Simulation summary

SrNiO2 (No. 63) was studied in r2SCAN+U, where its computed energy band gap equals 1.07 eV.

SrAcCo2O6 (No. 119) was studied in r2SCAN, where its computed energy band gap equals 0.21 eV.